freestanding (100)-oriented cubic Fm-3m HfO2 thin film with a thickness of 5 cation layers, clean surface, symmetry-constrained by LDA on r²SCAN+rVV10 geometries (remark: not checked against measurements; keeps its phase only while its symmetry is held) -> surface energy γ (mean of both faces) 2.2 J/m², total energy relative to the bulk m-phase (P21/c) 853.9 meV per cation, absolute electrostatic potential energy difference between the vacuum regions on either side of the slab 0.00 eV